Q: What does HSE06 hybrid DFT give for Pt2CuAu (I4/mmm)?
A: The computed VBM–CBM gap is 0.00 eV.

Task: estimate the vdW-DF3-opt2 result for BaNiF6 (R-3m) (+2% uniaxial strain along [1-100]).
Answer: computed direct band gap 1.335 eV

Q: What does r2SCAN meta-GGA give for Cu2Au2Ag (C2/c) ((001) biaxial strain, ε = +0.75%)?
A: The average DOS within approximately ±0.2 eV of the Fermi level is 0.265 states/eV per atom, the strain energy is 0.958 meV atom⁻¹ and the half-trace of the in-plane stress tensor (compression negative) is 1.262 GPa.

Task: estimate the HSE06 hybrid DFT result for Ti2CuAl3 (R-3m) (+2.25% biaxial strain in the (11-20) plane).
Answer: net magnetic moment μ 0.32 μ_B/atom

Q: What does r2SCAN+D3(BJ) give for VPt2S6 (C2/m) (remark: doubtful: the run may have ended in a false, metastable or unconverged electronic or spin state)?
A: The computed VBM–CBM gap is 0.00 eV.

Q: What does DFT-LDA give for 1T-HfS2 (pressurized to 4.5 GPa)?
A: The volume per atom is 19.0 Å3/atom.

Q: What does DFT-LDA give for Cd2ZnSeTe2 (I-4m2) (applied [001]–[100] shear of +1.2%) (remark: without LO-TO splitting)?
A: The highest-frequency Γ mode without LO–TO splitting is 191 1/cm.

Q: What does DFT-LDA give for SnGeSeTe (R3m)?
A: The computed VBM–CBM gap is 0.20 eV.

Task: estimate the DFT (PBEsol) result for CsNa2Bi (Pmmn) (-0.5% [010] uniaxial strain) (remark: without LO-TO splitting).
Answer: highest-frequency Γ mode without LO–TO splitting 178 1/cm

Task: estimate the r2SCAN+D3(BJ)-ATM result for Ag2O (P42/mnm).
Answer: ΔH_f -0.05 eV per atom
In the lab, Ag2O (phase not stated) shows a formation enthalpy of -31 kJ/mol (from decomposition to the elements).

Q: What does TM give for SiSn (Fmmm) (+0.8% biaxial strain in the (010) plane)?
A: The computed VBM–CBM gap is 0.00 eV.

Task: estimate the DFT (PBEsol) result for RhAl3 (Pmmn).
Answer: computed VBM–CBM gap 0.00 eV

Task: estimate the DFT (PBEsol) result for LaLuCu2O2Te2 (P4mm).
Answer: ΔH_f -1.83 eV per atom

Task: estimate the HSE06 hybrid DFT result for ordered Zn0.5Cd0.25Hg0.25S0.75Se0.25 (Pm) ((001) biaxial strain, ε = -2.4%).
Answer: distance from cadmium to the furthest atom in its first coordination sphere 2.559 Å and lattice strain perpendicular to the (001) planes 2.311 %

Q: What does r2SCAN+rVV10 give for TiMo2Ru (Immm) (at the lattice parameters of TiV2Ru)?
A: The average DOS within approximately ±0.2 eV of the Fermi level is 0.569 states/eV per atom and the mean Fermi speed is 6.388 10⁵ m/s.

Task: estimate the WC result for YNiHgGe2 (I-4m2).
Answer: volume per atom 18.2 Å3/atom

Task: estimate the SG4 result for MgHg3S2Se2 (R3m).
Answer: ΔH_f -0.42 eV per atom

Q: What does DFT (PBEsol) give for SrLaZr2O6 (I-42m)?
A: The volume per atom is 13.7 Å3/atom.

Q: What does HSE06 hybrid DFT give for ordered Cs0.25K0.25Rb0.5MgP (I4mm)?
A: The ΔH_f is -0.71 eV per atom.

Q: What does DFT (PBEsol) give for NaBaHgAs (F-43m) (remark: doubtful)?
A: The hole conductivity effective mass (directional harmonic mean) is 1.213 m₀.

Task: estimate the r2SCAN+SOC result for NiPt2Au9 (C2/m) ((001) biaxial strain, ε = +3%).
Answer: average DOS within approximately ±0.4 eV of the Fermi level 0.545 states/eV per atom

Task: estimate the MACE-MPA-0 (machine-learned potential) result for BaCa2LaAu (P4/mmm).
Answer: wavenumber of the lowest-lying optical phonon at the Brillouin zone centre (negative if imaginary) 21.29 1/cm

Q: What does DFT (PBEsol) give for Gd2CN2O2 (P-3m1)?
A: The computed VBM–CBM gap is 2.79 eV.

Q: What does DFT (PBEsol) give for B3P2Sb (Imm2) (+3.6% uniaxial strain along [100])?
A: The a is 3.469 Å, the lattice parameter b is 10.05 Å, the c is 4.718 Å, the crystal density is 4.363 g/cm³, the average nearest-neighbor distance ⟨d_NN⟩ is 2.000 Å and the minimum distance from B to its nearest neighbors is 1.953 Å.